DFT results

CH₃CH(CH₃)O* dissociation to CH₃C(CH₃)O* + H* on the (110) face of the γ phase of TiAl, Al-terminated | rev-vdW-DF2 (remark: this method missed its lab check) | forward activation barrier from the adsorbed reactant: 1.57 eV
elementary step Al(CH₃)₃Cl* → Al(CH₃)₂Cl* + CH₃* on NiAl(110) with mixed Al/Ni termination | RPBE//rev-vdW-DF2 | forward activation barrier from the adsorbed reactant: 0.16 eV
elementary step Al(C₂H₅)₂F* → Al(C₂H₅)F* + C₂H₅* on CoAl(110) with mixed Al/Co termination | RPBE//rev-vdW-DF2 | forward activation barrier from the adsorbed reactant: 0.05 eV | transition-state energy relative to the gas-phase reactant: -0.49 eV
splitting of adsorbed cyclo[CH(SiI)CHCHCHCH] into adsorbed Cp and adsorbed SiI on the Si-terminated (101̄2) facet of TaSi₂ | RPBE//rev-vdW-DF2 (remark: only an estimate, as no saddle converged) | forward activation barrier from the adsorbed reactant: 0.50 eV
reaction Co(CO)* → Co* + CO* on Si-terminated CoSi2(111) precovered with 2.7 Co per nm², 1.12 nm² of surface per periodic cell | rev-vdW-DF2 (remark: this method missed its lab check on clean surfaces' barriers; only an estimate, as no saddle converged) | forward activation barrier from the adsorbed reactant: 0.97 eV | transition-state energy relative to that on the clean surface, both referenced to the gas phase: -0.42 eV
Ni(CH₃N(CH₂)CH₂CH₂N(CH₃)CH₃)* → Ni* + CH₃N(CH₂)CH₂CH₂N(CH₃)CH₃* on Ni/Si-terminated NiSi(111) | r2SCAN+rVV10//rev-vdW-DF2 (remark: the same calculation in rev-vdW-DF2 missed its lab check; the surface itself rearranges) | forward activation barrier from the adsorbed reactant: 0.85 eV
the reaction HCHO* → CH2* + O* on Si-terminated Mo3Si(110) | optB88-vdW//rev-vdW-DF2 (remark: the same calculation in rev-vdW-DF2 missed its lab check) | forward activation barrier from the adsorbed reactant: 0.60 eV | transition-state energy relative to the gas-phase reactant: -0.71 eV
the reaction CH3C(CH2)CH3* → CH3C(CH2)CH2* + H* on Al-terminated θ-CuAl2(001) | r2SCAN+rVV10//rev-vdW-DF2 (remark: the same calculation in rev-vdW-DF2 missed its lab check) | forward activation barrier from the adsorbed reactant: 1.31 eV | transition-state energy relative to the gas-phase reactant: 0.17 eV
reaction Al(N(CH3)2)(CH3)* → Al(CH3)* + N(CH3)2* on Mo(321) | RPBE//rev-vdW-DF2 | forward activation barrier from the adsorbed reactant: 0.05 eV
PF₂_ads → PF_ads + F_ads on aluminum-terminated RuAl(100) | rev-vdW-DF2 (remark: this method missed its lab check; further bonds break past the saddle) | forward activation barrier from the adsorbed reactant: 0.16 eV
elementary step *AlH(N(CH₃)₃) → *AlH + *N(CH₃)₃ on the (111) surface of copper | optB88-vdW//rev-vdW-DF2 (remark: the same calculation in rev-vdW-DF2 missed its lab check) | forward activation barrier from the adsorbed reactant: 0.64 eV
the reaction CH3CCH* → CH2CCH* + H* on Rh(211) | optB88-vdW//rev-vdW-DF2 (remark: the same calculation in rev-vdW-DF2 missed its lab check) | forward activation barrier from the adsorbed reactant: 0.66 eV | transition-state energy relative to the gas-phase reactant: -2.29 eV